Simulation summary

PBEsol+SOC run on BaRh3B2 (P6/mmm), +2% biaxial strain in the (0001) plane finished: DOS within ~0.2 eV of EF = 0.292 states/eV per atom
PBEsol on HSE06 bands + spin-orbit coupling run on wurtzite ZnSe (P63mc), +3.6% shear strain between [11-20] and [1-100] finished: electron mobility (directional average, 300 K) = 743.4 cm²/(V s), one-third of the trace of the hole mobility tensor at 300 K = 79.29 cm²/(V s); vs experiment: unstrained ZnSe (F-43m): hole mobility = 28 cm²/(V s) (298 K); unstrained ZnSe (phase not stated): electron mobility = 530 cm²/(V s) (300 K, zincblende and wurtzite not distinguished)
HSE03 run on ZrPd4Pt4 (Cm) finished: DOS within ~0.4 eV of EF = 0.699 states/eV per atom
HSE06 run on Al4 Ti1 (I4/m) finished: V/N = 16 Å³/atom